Computed values

Task: estimate the EAM (force field) result for TaNi (P4/mmm) (on the lattice of TaPt) (remark: doubtful: it relaxed to a cell whose proportions differ from the given one's by over 8%).
Answer: minimum optical phonon frequency ω_min at the Γ point (imaginary modes negative) 81.89 1/cm